First-principles data

non-crystalline SiO2 carrying 4.1 Si-CH3 terminations per nm² of surface, intact adsorbed dicobalt hexacarbonyl tert-butylacetylene, adsorbate coverage of 0.69 per nm² | r2SCAN on r2SCAN+rVV10 geometries (remark: one small patch, and a learned potential made the glass) | ΔE_vac relative to the adsorbate-free surface 0.44 eV